Computed values

formula & space group & case & functional & remark & result & expt. \\
\hline
Pd$_3$Zn & #194 & (0001) surface plane, 9.0 Å thick & PBE & - & work function 4.86 eV & - \\
antimony(III) sulfide (Sb$_2$S$_3$) & #12 & - & r2SCAN+D3(BJ) & - & average distance d$_{avg}$ from Sb to the 3 nearest atoms 2.551 Å & - \\
TiNbCu2 & P2/m & (001) surface, 8.8 Å film & PBE & - & average DOS within approximately ±0.2 eV of the Fermi level 1.141 states/eV per atom & - \\
Ge$_4$NiRu & #166 & - & PBE & - & average DOS within approximately ±0.4 eV of the Fermi level 0.492 states/eV per atom & - \\
γ-CuTi & - & (100) surface plane, 7.8 Å thick & r2SCAN & doubtful: it includes the strain energy of another functional's geometry & surface energy per unit area 2.26 J/m² & - \\
FeNi$_3$PtY & #187 & - & r2SCAN & doubtful: it includes the strain energy of another functional's geometry & excess enthalpy over a mechanical mixture of P$\bar{6}$m2 YFeNi$_4$ and P$\bar{6}$m2 YFePt$_4$ -35.60 meV atom⁻¹ & - \\
Ta2NbSi6 & C222 & - & r2SCAN & - & average DOS within approximately ±0.2 eV of the Fermi level 0.321 states/eV per atom & - \\
CN$_2$Ti$_3$ & #71 & (001) surface plane, 13.5 Å thick & WC & - & theoretical E$_{gap}$ 0.00 eV & - \\
Cu$_7$InO$_4$ & #12 & V$_{\mathrm{Cu}}^{0}$ (site 4 of 4), calculated in a cell of 24 atoms & PBEsol & - & average outward breathing displacement of the defect's nearest neighbours -0.020 Å; maximum displacement of a host atom from its unrelaxed position 0.194 Å & - \\
NiSi2 & Fm-3m & (110) surface, 5.8 Å film & LDA & - & work function 5.13 eV & NiSi2 (Fm-3m): work function 5.03 eV \\
ordered Si$_{0.5}$Ge$_{0.5}$O$_2$ & #65 & (100) surface plane, 12.3 Å thick & PW91 & - & VBM depth below vacuum 8.10 eV & - \\
ordered Zr$_{0.2}$Ti$_{0.8}$N & #139 & - & LDA & - & ΔE$_f$ -2.14 eV/atom & - \\
AgAu$_3$Pd$_2$ & #12 & (100) surface plane, 9.3 Å thick & PBEsol & - & average DOS within approximately ±0.2 eV of the Fermi level 0.376 states/eV per atom & - \\
ordered Cd$_{0.5}$Hg$_{0.5}$S$_{0.5}$Se$_{0.5}$ & #156 & V$_{\mathrm{Hg}}^{0}$, 36-atom host supercell, chemical potentials taken from the elemental phases & SevenNet-0 (machine-learned potential) & - & defect formation enthalpy ΔH$_f$ 1.34 eV & - \\
palladium (Pd) & - & (111)-oriented film, t ≈ 13 Å, outermost Pd atoms replaced with Pt & PBEsol & - & average DOS within approximately ±0.2 eV of the Fermi level 2.155 states/eV per atom & - \\
zirconium oxide (ZrO$_2$) & #137 & (100) surface plane, 9.1 Å thick & vdW-DF & - & theoretical E$_{gap}$ 2.74 eV & bulk ZrO2 (tetragonal, P42/nmc): band gap 5.78 eV (direct) \\